Simulation summary

Task: estimate the r²SCAN result for HfFe3B2 (P6/mmm).
Answer: ΔH_f -0.32 eV/atom

Q: What does r²SCAN give for ScTiGe2 (Amm2)?
A: The ΔH_f is -0.73 eV/atom.

Task: estimate the r²SCAN result for GeReF8 (C222_1).
Answer: ΔH_f -2.32 eV/atom

Q: What does r²SCAN give for TlBiSnS4 (Pmma)?
A: The ΔH_f is -0.47 eV/atom.

Q: What does r²SCAN give for Sc2Mg4Cu5Zn3 (R-3m)?
A: The ΔH_f is -0.13 eV/atom.

Q: What does r²SCAN give for Rb2Pt4AgTl3 (P-4m2)?
A: The ΔH_f is -0.10 eV/atom.

Task: estimate the r²SCAN result for Li3AsF6 (P-1).
Answer: ΔH_f -2.77 eV/atom

Task: estimate the r2SCAN+rVV10 result for Rh2Sb (Fm-3m).
Answer: ΔH_f -0.35 eV/atom

Q: What does r2SCAN+rVV10 give for Au2O(BO3) (C2/m)?
A: The ΔH_f is -0.87 eV/atom.

Task: estimate the r²SCAN result for cesium tetrafluoroberyllate (Pnma).
Answer: ΔH_f -3.32 eV/atom

Q: What does r²SCAN give for HfNb4GeB2 (I4/mcm)?
A: The ΔH_f is -0.57 eV/atom.

Task: estimate the r2SCAN+D4 result for scandium oxyfluoride (Cmcm).
Answer: ΔH_f -4.01 eV/atom

Task: estimate the r²SCAN result for RhAl2 (P4/mmm).
Answer: ΔH_f -0.75 eV/atom

Task: estimate the r²SCAN result for K2Cr3Mo3Se6 (P-6).
Answer: ΔH_f -0.73 eV/atom

Q: What does r²SCAN give for La8Sb3I8 (P-3m1)?
A: The ΔH_f is -1.53 eV/atom.

Q: What does r2SCAN+D4 give for mercuric bromide (C2/m)?
A: The ΔH_f is -0.55 eV/atom.
In experiments on HgBr2 (orthorhombic, Cmc21), the formation enthalpy is -175.5 kJ/mol (298.15 K).

Q: What does r²SCAN give for LiRuB (P-42_1m)?
A: The ΔH_f is -0.27 eV/atom.

Q: What does r²SCAN give for CsTaS3 (Cmc2_1) (treated as non-magnetic)?
A: The ΔH_f is -1.37 eV/atom.

Q: What does optB86b-vdW give for lithium hydroxide (P4/nmm)?
A: The ΔH_f is -1.62 eV/atom.
In experiments on LiOH (P4/nmm), the formation enthalpy is -487.2 kJ/mol (tetragonal, 298 K).

Task: estimate the r²SCAN result for WMoO6 (Pc) (no spin).
Answer: ΔH_f -2.18 eV/atom

Task: estimate the r²SCAN result for FeH2 (I4/mmm).
Answer: ΔH_f 0.18 eV/atom

Task: estimate the r2SCAN+U+rVV10 result for Ca2FeTeCl4 (P-3m1).
Answer: ΔH_f -2.00 eV/atom

Task: estimate the r²SCAN result for NaBiMgIrO6 (R3).
Answer: ΔH_f -1.52 eV/atom

Task: estimate the r²SCAN result for europium(II) sulfate (I-42m).
Answer: ΔH_f -2.34 eV/atom